DFT results

MACE-MPA-0 (machine-learned potential) gives Cu2Ni3Pd2 in Cm a shear modulus (Hill average) of 62.41 GPa, a Young's modulus (Hill average) of 165.8 GPa, a highest zone-centre vibration of the computed cell of 221.4 cm⁻¹, an energy of mixing from Cu2Pd5 and Cu2Ni5 in the C2/m structure of 22.35 meV/atom, a Poisson's ratio (Hill average) of 0.329 and a longitudinal speed of sound in a polycrystal of 5.018 km/s. GGA-PBEsol predicts that a neutral Te vacancy (site 1 of 2) in Y8CGe3Te4 in R-3m (32-atom cell, from the pure elements) (remark: doubtful) has a formation energy of 2.66 eV. HSE predicts that the (101) intermetallic MoRh3Zn2 surface in P4/mmm (10.9 Å film) has a work function of 4.10 eV. r2SCAN+D3(BJ) predicts that a two-dimensional structure of mercury selenide (HgSe) in Pnma (3 layers) has a mean electron effective mass of 0.15 m_e.